Calculations on Ag on Hf's site in HfO2 in Pca21 with DD-RSH-CAM yield an Ag–O nearest-neighbour bond length for charge -2 of 2.08 Å, an Ag off-site displacement, q = -2 of 0.17 Å, an Ag–O nearest-neighbour bond length for charge -3 of 2.20 Å and an Ag off-site displacement, q = -3 of 0.10 Å.
With DD-RSH-CAM, we obtain for an Ag-for-Zr substitution in zirconium(IV) oxide in P4$_2$/nmc, no. 137 an Ag–O nearest-neighbour bond length for charge -2 of 2.13 Å, an Ag off-site displacement, q = -2 of 0.17 Å, an Ag–O nearest-neighbour bond length for charge -3 of 2.37 Å and an Ag off-site displacement, q = -3 of 0.00 Å.
Calculations on an Ag-for-La substitution in hexagonal lanthanum sesquioxide in P$\bar{3}$m1, no. 164 with r²SCAN yield an Ag–O nearest-neighbour bond length for charge +2 of 1.99 Å, an Ag off-site displacement, q = +2 of 0.99 Å, an Ag–O nearest-neighbour bond length for charge 0 of 1.98 Å, an Ag off-site displacement, q = 0 of 1.03 Å, an Ag–O nearest-neighbour bond length for charge -2 of 2.30 Å and an Ag off-site displacement, q = -2 of 0.34 Å.
With HSE06, we obtain for an Ag-for-Ga substitution in beta-gallium sesquioxide in C2/m, no. 12 (4i lattice site, nearest-neighbour shell of 6 O atoms, mean separation 2.00 Å) (remark: this charge state isn't settled) an Ag–O nearest-neighbour bond length for charge +2 of 1.97 Å, an Ag off-site displacement, q = +2 of 0.07 Å, an Ag–O nearest-neighbour bond length for charge +1 of 1.97 Å, an Ag off-site displacement, q = +1 of 0.04 Å, an Ag–O nearest-neighbour bond length for charge 0 of 2.07 Å and an Ag off-site displacement, q = 0 of 0.02 Å.
Calculations on an Ag-for-Zn substitution in zincite (zinc monoxide) with DD-RSH-CAM yield an Ag–O nearest-neighbour bond length for charge +1 of 2.09 Å, an Ag off-site displacement, q = +1 of 0.11 Å, an Ag–O nearest-neighbour bond length for charge 0 of 2.05 Å, an Ag off-site displacement, q = 0 of 0.02 Å, an Ag–O nearest-neighbour bond length for charge -1 of 2.27 Å and an Ag off-site displacement, q = -1 of 0.13 Å.